| Compound | Space group | Theory | Result |
|---|---|---|---|
| Mg4PCl5 | P-62m | GGA-PBE | static permittivity 10 |
| Cs2TaCl6 | Fm-3m | r²SCAN | Poisson's ratio (Hill average) 0.281; longitudinal speed of sound in a polycrystal 2.317 km/s; transverse speed of sound in a polycrystal 1.278 km/s; elastic Debye temperature 135.1 K |